{"formula": "Ga6TeSe2S3", "case": "freestanding sheet", "xc": "PBEsol", "remark": "doubtful: the cell and its end members may not have kept one structure", "mixing enthalpy ΔH_mix with respect to Ga2TeS and Ga2SeS in the same 2D structure [meV/atom]": -2.749}